{"formula": "a free-standing (0001) film of 7 cation layers cut from wurtzite (P63mc) ZnO", "case": "2×2 cell, with 2 × (OH⁻ added on the positive face and H⁺ added on the negative face), doped with 1 Ga for Zn and 1 N for O per 36 Å² cell, dopants in the outermost cation layer at the polarization's negative face", "xc": "one-shot HSE06 on r²SCAN+rVV10 orbitals and geometries", "remark": "not checked against measurements", "solution energy (taking up β-Ga2O3 and NH3 and giving off wurtzite ZnO and H2O) [eV per Ga]": -0.008}